Computed values

Calculations on the rhombohedral InGaAl₃Sb₅ (112̄0) surface [R3m, #160] (film 4.4 angstroms in thickness) with r²SCAN+SOC (remark: doubtful: it includes the strain energy of another functional's geometry) yield a surface energy of 0.46 J/m². With r2SCAN meta-GGA, we obtain for the orthorhombic MnCoGe (010) surface (film 5.6 angstroms in thickness) a surface energy of 1.81 J/m². Calculations on the monoclinic Fe₂PdNi₆ (001) surface [C2/m, #12] (film 14.3 angstroms in thickness) with r2SCAN meta-GGA (remark: doubtful: it includes the strain energy of another functional's geometry) yield a surface energy of 2.75 J/m². With vdW-DF3-opt2, we obtain for the rhombohedral Pt₂NiAl₄ (101̄0) surface [R3̄m, #166] (film 3.6 angstroms in thickness) (remark: doubtful: it includes the strain energy of another functional's geometry) a surface energy of 1.85 J/m². Calculations on the trigonal Ni₃AuInBi (112̄0) surface [P3m1, #156] (film 4.4 angstroms in thickness) with AM05 (remark: doubtful: it includes the strain energy of another functional's geometry) yield a surface energy of 1.09 J/m². With GGA-PBEsol, we obtain for the (001) surface of LiInSi2O6 [C2/c] (7.6 Å film) (remark: doubtful: the cell's symmetry or starting geometry may have kept it from a lower structure) a surface energy of 1.41 J/m². Calculations on the tetragonal ordered Rb₀.₈K₀.₂I (001) surface [I4/mmm, #139] (film 18.1 angstroms in thickness) with r2SCAN meta-GGA yield a surface energy of 0.10 J/m². Calculations on the orthorhombic K₃NbO₂S₂ (110) surface [Fmm2, #42] (film 13.7 angstroms in thickness) with MACE-MPA-0 (machine-learned potential) yield a surface energy of 0.26 J/m². Calculations on the monoclinic La₂AuP₂O (110) surface [C2/m, #12] (film 8.0 angstroms in thickness) with r²SCAN+D3(BJ) yield a surface energy of 1.37 J/m². Calculations on the monoclinic Na₃BiO₄ (010) surface [P2/c, #13] (film 13.4 angstroms in thickness) with r2SCAN meta-GGA yield a surface energy of 0.71 J/m². Calculations on the tetragonal In₂BP₃ (100) surface [I4̄m2, #119] (film 3.7 angstroms in thickness) with sX-LDA (remark: doubtful: it includes the strain energy of another functional's geometry) yield a surface energy of 0.57 J/m². With HSE06 hybrid DFT, we obtain for the cubic Li₂MgIn (110) surface [Fm3̄m, #225] (film 9.4 angstroms in thickness) (remark: doubtful: it includes the strain energy of another functional's geometry) a surface energy of 0.70 J/m². Calculations on the CrB-type ZrSi (100) surface (film 11.2 angstroms in thickness) with r2SCAN meta-GGA yield a surface energy of 2.43 J/m². Calculations on the (001) surface of AuIn [Cmcm] (6.4 Å film) with HSE06 hybrid DFT (remark: doubtful: it includes the strain energy of another functional's geometry) yield a surface energy of 0.79 J/m². Calculations on the (110) surface of SrPbSe2 [P4/mmm] (9.2 Å film) with HISS+SOC (remark: doubtful: it includes the strain energy of another functional's geometry) yield a surface energy of 0.31 J/m². With MS1, we obtain for the monoclinic Na₄GaI₅ (100) surface [C2/m, #12] (film 19.7 angstroms in thickness) (remark: doubtful: it includes the strain energy of another functional's geometry) a surface energy of 0.26 J/m². With r²SCAN+D3(BJ), we obtain for the orthorhombic Ti₅In₆ (001) surface [Immm, #71] (film 6.6 angstroms in thickness) a surface energy of 1.66 J/m². Calculations on the rhombohedral Ta₃C₂ (101̄1) surface [R3̄c, #167] (film 9.0 angstroms in thickness) with PET-OMat-S (machine-learned potential) yield a surface energy of 3.16 J/m². Calculations on the (11-20) surface of Ta2RuNiSi2 [R3m] (8.1 Å film) with SCAN+rVV10 (remark: doubtful: it includes the strain energy of another functional's geometry) yield a surface energy of 2.84 J/m². With r²SCAN+SOC, we obtain for the (010) surface of CdZn3S3Se [Cm] (5.9 Å film) (remark: doubtful: it includes the strain energy of another functional's geometry) a surface energy of 0.46 J/m². Calculations on the tetragonal LaCoPdP₂ (110) surface [P4/nmm, #129] (film 6.2 angstroms in thickness) with GGA-PBEsol yield a surface energy of 1.46 J/m². With CHGNet 0.3.0 (machine-learned potential), we obtain for the (001) surface of LuVO3 [Pnma] (7.7 Å film) a surface energy of 1.02 J/m². Calculations on the monoclinic ZrSi₂O₆ (001) surface [C2/c, #15] (film 10.2 angstroms in thickness) with SCAN+rVV10 (remark: doubtful: it includes the strain energy of another functional's geometry) yield a surface energy of 1.74 J/m². Calculations on the trigonal Mn₆CN₂ (112̄0) surface [P3̄1m, #162] (film 9.4 angstroms in thickness) with r2SCAN meta-GGA (remark: doubtful) yield a surface energy of 1.83 J/m².